Simulation summary

When the (010) surface of In3AsSe6 [P-1] is calculated with r²SCAN+rVV10, the surface energy is 0.26 J/m².

When monoclinic Ti5NbO12 [C2/m] is calculated with DFT-r2SCAN (remark: the magnetic order is undecided), the largest atomic moment is 0.13 μB, the magnetisation is 0.06 T, the size of the spin polarisation at Fermi level is 75 % and the lead of parallel spins over the best other order is 2 meV per magnetic atom.